amorphous In-Ga-Zn-O (In:Ga:Zn = 5:1:3), Ga atom (bonded to 4 O; 3.25 Å from the defect) at interstitial H (charge +1; as a hydroxyl; nearest metals Ga at 2.4 Å, Zn at 2.5 Å, Zn at 2.6 Å, Zn at 3.1 Å and Ga at 3.2 Å) by r2SCAN (remark: such values missed their lab check; a learned potential made the glass; includes a lasting rearrangement of the glass) -> ⁷¹Ga quadrupolar coupling constant C_Q -12.6 MHz, quadrupolar asymmetry parameter ηQ 0.65
gaseous InCl(NEt2), name: chloro(diethylamido)indium by PBE0-D3(BJ)//ωB97X-D3(BJ) (remark: not checked against measurements; the ion is at best metastable) -> AIE 6.93 eV
surface step CH₂CHC(CCH)CHC* + O* → CHCHC(CCH)CHC* + OH* on the (101̄5) face of ruthenium by harmonic transition-state theory on rev-vdW-DF2 (remark: this method missed its lab check on barriers) -> log10 of the forward rate constant in s⁻¹ at 200 °C, per site at unit coverages -3.7, log10 of the forward rate constant in s⁻¹ at 300 °C, per site at unit coverages -0.7, log10 of the forward rate constant in s⁻¹ at 400 °C, per site at unit coverages 1.4, log10(k_rev/s⁻¹) at 300 °C, per site at unit coverages 2.0
SiCl₄ on Ge(111) whose top Ge atoms each carry one H, molecular adsorption, coverage 0.80 nm⁻² by RPBE-D3//r2SCAN+rVV10 (remark: not checked against measurements) -> ΔE_ads (negative means binding) -0.29 eV
corundum (aluminum oxide), C_Al-Oᵢ, charge +2, spin 1/2, about C1 symmetry, nucleus: O with 3 Al at 1.86 to 1.93 Å and 1 O at 2.08 Å, with the most spin by PBEsol on HSE06 geometries -> isotropic part of the ¹⁷O hyperfine tensor -37.4 MHz, anisotropic ¹⁷O hyperfine coupling constant b (A∥ = a + 2b) -95.6 MHz, ¹⁷O quadrupole coupling constant -8.46 MHz, net spin within the atom's Voronoi cell 0.592 electrons
silicon (#227), interstitial lithium at an intrinsic stacking fault on the (111) plane, defect charge +1, most favorable bulk site taken as zero by HSE06 on r2SCAN geometries (VASP) (remark: not checked against measurements) -> site energy at 1.6 Å from the fault center with 6 Si neighbors -0.129 eV
gas-phase dissociation SnMe3(acac)⁻ → SnMe3⁻ + acac, acac: acetylacetonato by ωB97M-V//ωB97X-D3(BJ) (remark: not checked against measurements) -> energy of dissociation at 0 K 1.91 eV
NH₂/NH-terminated amorphous Si₃N₄ (4.3 NH₂/nm², 4.3 NH/nm²), trichloro(cyclopentadienyl)hafnium adsorbed on a full inhibitor layer of acetylacetone (enol) (bound by Hacac + NH2* → C5H7O2* + NH3; 3.4 per nm²), less one molecule per cell,, A = 1.16 nm², P = 10 Pa by transition-state theory on HSE06-D3(BJ)//r2SCAN+rVV10 (remark: not checked against measurements; one patch of a glass that a learned potential made; the slab has a lower form; with estimated vibrations) -> log₁₀ of the equilibrium fractional surface coverage of the undissociated molecule at 250 °C, reactions excluded -7.4
*Mo(CO) → *Mo + *CO on Mo(321) by rev-vdW-DF2 (remark: this method missed its lab check) -> forward activation barrier from the adsorbed reactant 0.49 eV
wurtzite AlN with 16.7% Sc on the cation sublattice, (0001) film, εxx = εyy = -1%, single SQS cell (Al₄₀Sc₈N₄₈) by PBEsol (remark: the same calculation in HSE06 missed its lab check) -> calculated bandgap energy (counting any defect levels) 3.93 eV
amorphous MoO3 with 4.1 OH per nm² (a model of molybdenum's native oxide), carrying the product of O-H* + MoO2Cl2 → O-MoO2Cl* + HCl, reaction MoO2Cl* + H2 → MoHOCl(OH)*, lateral cell area: 1.46 nm² by HSE06-D3(BJ)//r2SCAN+rVV10 (remark: not checked against measurements; one patch of a glass that a learned potential made; the precursor's own reaction is doubtful) -> activation barrier relative to the adsorbed state 1.53 eV, ΔETS (vs. separated reactants) 1.49 eV, reaction energy from the separated reactants to the adsorbed products 0.10 eV
bare Cu₂O(111) surface, surface Cu atom (bonded to O; 1.2 Å below the surface's top heavy atom; one of 4 alike) by HSE06 ΔSCF on r2SCAN+rVV10 geometries (remark: its lab check passed, but had no case like this; another termination may be more stable; the surface is metastable, as it has a lower form; its calibration, in a metal, may not carry over; less sure for a transition metal in a compound) -> binding energy Eb of the copper 2p3/2 level with respect to the vacuum level on a scale anchored to one measured peak 937.76 eV